Computed values

HfZrTi2O8 (Pm) by GGA-PBEsol -> ⟨ε_∞⟩ 3.752, directionally averaged long-wavelength refractive index 1.937
CuPt-type InAlP2, S-for-P substitution (next to 3 Al and 1 In), 1 of 14 replaced by GGA-PBEsol -> lattice parameter a 4.001 angstrom, c-axis length 19.75 angstrom, average bond length at the dopant site (4 nearest neighbors) 2.527 angstrom, volume change per atom 0.110 %